Simulation summary

formula, symmetry, method, remark, B/G, speed of longitudinal sound waves [km/s], vt [km/s], Debye sound velocity vD [km/s], Debye temperature [K], minimum lattice thermal conductivity [W/m·K]
tetragonal Pd4Cu3Al, No. 139, DFT (r2SCAN), "metallic, and in good metals electrons carry most of the heat", 3.27, 4.97, 2.32, 2.61, 328, 0.95
triclinic C20H20Cl4I2N4, No. 2, r2SCAN+rVV10, -, 3.03, 2.98, 1.43, 1.60, 212, 0.64